Simulation summary

With optB86b-vdW, we obtain for SnTiSSe₃ [Pm] a formation energy of -0.77 eV/atom.
Calculations on La4Ti3O12 [R-3] with WC (remark: doubtful: it includes the strain energy of another functional's geometry) yield a formation energy of -3.56 eV/atom.
With PET-MAD-S 1.6 (machine-learned potential), we obtain for V₅CuC₂ (vanadium copper carbide) [Immm] a formation energy of -0.37 eV/atom.
Calculations on Co3AgAu3 [I4mm] with PET-OMat-S (machine-learned potential) yield a formation energy of 0.08 eV/atom.
With DFT-PBEsol, we obtain for CrSbS₂ [C2/m] (remark: doubtful: it relaxed to a cell whose proportions differ from the given one's by over 8%) a formation energy of -0.50 eV/atom.
Calculations on Ti5Se6 [R-3m] with vdW-DF2 yield a formation energy of -0.86 eV/atom.
Calculations on SrTlO6Cl [P312] with hybrid DFT (HSE06) (remark: doubtful: two programs disagree under PBEsol) yield a formation energy of -0.41 eV/atom.
With DFT (r2SCAN), we obtain for AuCu₂GeTe₄ [P1] a formation energy of -0.11 eV/atom.
With DFT-PBEsol, we obtain for Mg2ZrHfN4 [P2/m] a formation energy of -1.53 eV/atom.
With SevenNet-0 (machine-learned potential), we obtain for ZnBi₂ intermetallic [P6/mmm] (remark: doubtful: it relaxed to a cell whose proportions differ from the given one's by over 8%) a formation energy of 0.18 eV/atom.
With MACE-MPA-0 (machine-learned potential), we obtain for ZrMoSi₂C₄ [P3m1] (remark: doubtful: it relaxed to a cell whose proportions differ from the given one's by over 8%) a formation energy of 0.12 eV/atom.
With SCAN, we obtain for SrTlO₃ (strontium thallium oxide) [Pm3̄m] a formation energy of -1.42 eV/atom.
With PBEsol+D3(BJ), we obtain for SrCa2NP [P4/mmm] a formation energy of -1.11 eV/atom.
With hybrid DFT (HSE06), we obtain for Sc₂S₂Se [Immm] a formation energy of -2.07 eV/atom.
With DFT-PBEsol, we obtain for Cs₂BaZn₂Te₄ (cesium barium zinc telluride) [C2/m] a formation energy of -0.95 eV/atom.
Measurements on AgInTe2 (I-42d) find a formation enthalpy of -123 kJ/mol. Calculations on AgInTe₂ (silver indium telluride) [Pca2₁] with DFT (LDA) yield a formation energy of -0.10 eV/atom.
Calculations on Ta₄Si₃P [R3̄m] with DFT (r2SCAN) yield a formation energy of -0.17 eV/atom.
With DFT-PBEsol, we obtain for Sc₆SnGeO₄ [C2/m] a formation energy of -2.22 eV/atom.
With DFT (LDA), we obtain for GeTiS₂Te₂ [P3̄m1] (remark: doubtful: it includes the strain energy of another functional's geometry) a formation energy of -0.52 eV/atom.
With DFT (r2SCAN), we obtain for Cu2HgSiO4 [Pmn21] a formation energy of -1.34 eV/atom.
With hybrid DFT (HSE06), we obtain for CaLaPd₂As₂ (calcium lanthanum palladium arsenide) [P3̄m1] (remark: doubtful: it includes the strain energy of another functional's geometry) a formation energy of -1.32 eV/atom.
With MACE-MPA-0 (machine-learned potential), we obtain for SrTaAsO₆ [P312] a formation energy of -2.52 eV/atom.
Calculations on AsTe [Fm-3m] with AM05 yield a formation energy of 0.07 eV/atom.
Calculations on Hf4Ni4BiSb3 [P21/m] with r2SCAN+D3(BJ) yield a formation energy of -0.43 eV/atom.